DFT results

Tm4S3 (Pm-3m, No. 221)
functional: r2SCAN with the coupling to phonons
r2SCAN Sommerfeld coefficient: 9.83 mJ/(mol K²)

NdRhGe3 (I4mm)
functional: r2SCAN with the coupling to phonons
r2SCAN Sommerfeld coefficient: 5.21 mJ/(mol K²)

Cu5CdSn2Te4Se4 (P-42m, No. 111)
functional: r2SCAN with the coupling to phonons
r2SCAN Sommerfeld coefficient: 13.35 mJ/(mol K²)

V2Cr2SiB6 (Cmmm, No. 65)
functional: r2SCAN with the coupling to phonons
r2SCAN Sommerfeld coefficient: 12.47 mJ/(mol K²)

Ac3Os (R-3c)
functional: r2SCAN with the coupling to phonons
r2SCAN Sommerfeld coefficient: 6.25 mJ/(mol K²)

YZr5N6 (C2/m, No. 12)
functional: r2SCAN with the coupling to phonons
r2SCAN Sommerfeld coefficient: 14.58 mJ/(mol K²)

Mo3C2 (Pnnm)
functional: r2SCAN with the coupling to phonons
r2SCAN Sommerfeld coefficient: 10.38 mJ/(mol K²)

BaAl2Ge2 (I4/mmm)
functional: r2SCAN with the coupling to phonons
r2SCAN Sommerfeld coefficient: 3.21 mJ/(mol K²)

AcHg2 (Imma, No. 74)
functional: r2SCAN with the coupling to phonons
r2SCAN Sommerfeld coefficient: 11.90 mJ/(mol K²)

Zr4Al2C5 (P-3m1)
functional: r2SCAN with the coupling to phonons
r2SCAN Sommerfeld coefficient: 16.19 mJ/(mol K²)

Zr2Nb4In (P4/nmm, No. 129)
functional: r2SCAN with the coupling to phonons
r2SCAN Sommerfeld coefficient: 38.41 mJ/(mol K²)

Ti2Nb2In (I4/mmm, No. 139)
functional: r2SCAN with the coupling to phonons
r2SCAN Sommerfeld coefficient: 16.77 mJ/(mol K²)

Ra2ThAu6 (P6/mmm, No. 191)
functional: r2SCAN with the coupling to phonons
r2SCAN Sommerfeld coefficient: 25.75 mJ/(mol K²)

RaThAuHgPb2 (P3m1, No. 156)
functional: r2SCAN with the coupling to phonons
r2SCAN Sommerfeld coefficient: 7.14 mJ/(mol K²)

Nb4SnTe (P4mm, No. 99)
functional: r2SCAN with the coupling to phonons
r2SCAN Sommerfeld coefficient: 18.12 mJ/(mol K²)

Bi2Ta3S6 (P63/mcm, No. 193)
functional: r2SCAN with the coupling to phonons
r2SCAN Sommerfeld coefficient: 11.58 mJ/(mol K²)